Simulation summary

| Compound | System | Theory | Remark | Result |
|---|---|---|---|---|
| Mn replacing Si at the commensurate interface of B20 CoSi(001) with O-terminated α-quartz SiO2(0001) | substituting on the most open Si site, one solute atom per 1.54 nm², matched at 8:7 surface cells, rotated by 0°, SiO2 strained by 2.9% and 1.8% | r²SCAN | not checked against measurements; an idealized interface, with no sites tried inside the SiO2; the partner has distorted; r2SCAN probably overstates its magnetism; the host has moments that may be an artifact; the interface was relaxed in a higher electronic state | ΔE_seg from a substitutional site in bulk CoSi (negative = attractive) -0.79 eV |
| substitutional Cl on the Si sublattice at the B20 CoSi(001)/Ru(0001) coincidence interface | substituting for Si 1.5 Å from the interface plane, one solute atom per 0.96 nm², matched at 5:15 surface cells, rotated by 11.6°, Ru strained by 2.5% and -1.4% | r²SCAN | not checked against measurements; an idealized interface, with no sites tried inside the Ru; r2SCAN probably overstates its magnetism; may not be fully relaxed; the host has moments that may be an artifact; the interface was relaxed in a higher electronic state | ΔE_seg from a substitutional site in bulk CoSi (negative = attractive) -1.71 eV |
| Si substituting for Co at the coincidence interface of B20 CoSi(001) with Ti-terminated TiN(111) | one antisite atom per 1.15 nm², matched at 6:15 surface cells, rotated by 0°, TiN strained by 1.5% and -2.4% | r²SCAN | not checked against measurements; an idealized interface, with no sites tried inside the TiN; r2SCAN probably overstates its magnetism; the host has moments that may be an artifact; the interface was relaxed in a higher electronic state | segregation energy at the most stable site, relative to a substitutional site in bulk CoSi (negative = favorable segregation) -1.69 eV |
| As substituting for Si at the coincidence interface of B20 CoSi(001) with two sheets of graphene | one solute atom per 0.77 nm², matched at 4:15 surface cells, rotated by 15°, graphene strained by 0.8% and -3% | r2SCAN+rVV10 | not checked against measurements; an idealized interface, with no sites tried inside the graphene; r2SCAN probably overstates its magnetism; may not be fully relaxed; the host has moments that may be an artifact; the interface was relaxed in a higher electronic state | segregation energy at the most stable site, relative to a substitutional site in bulk CoSi (negative = favorable segregation) -1.59 eV |